We ran DFT-HSE06 on CdSn3Se4 in Pm-3m (remark: doubtful: it includes the strain energy of another functional's geometry) and found that its energy of mixing ΔE_mix (reference states: CdSe and SnSe, both in space group Fm-3m) is 15.25 meV/atom.